Simulation summary

the reaction Al(CH3CH(CH2)CH3)3Cl* → Al(CH3CH(CH2)CH3)2Cl* + CH3CH(CH2)CH3* on Al-terminated θ-CuAl2(001) by optB88-vdW//rev-vdW-DF2 (remark: the same calculation in rev-vdW-DF2 missed its lab check; only an estimate, as no saddle converged) -> Ea from the adsorbed reactant 0.35 eV